cubic ScAl (Pm-3m), Ni solute, rich limits set by the pure elements or spontaneous vacancies, ignoring other compounds
functional: optB86b-vdW on r²SCAN geometries
remark: the same calculation in r2SCAN missed its lab check; this route is in doubt
equilibrium activation energy of diffusion by Al vacancies, from its most stable site (Sc-rich): 2.55 eV
equilibrium activation energy of diffusion by Al vacancies, from its most stable site (Al-rich): 4.36 eV

OsAl (Pm-3m), dissolved Re, rich limits set by the pure elements or spontaneous vacancies, ignoring other compounds
functional: optB86b-vdW on r²SCAN geometries
remark: the same calculation in r2SCAN missed its lab check
equilibrium activation energy of diffusion by Al vacancies, from its most stable site (Os-rich): 6.94 eV
equilibrium activation energy of diffusion by Al vacancies, from its most stable site (Al-rich): 8.71 eV

cubic PtAl₂ (Fm-3m), Cr solute, rich limits set by the pure elements or spontaneous vacancies, ignoring other compounds
functional: optB86b-vdW on r²SCAN geometries
remark: the same calculation in r2SCAN missed its lab check
equilibrium activation energy of diffusion by Al vacancies, from its most stable site (Pt-rich): 1.93 eV
equilibrium activation energy of diffusion by Al vacancies, from its most stable site (Al-rich): 3.67 eV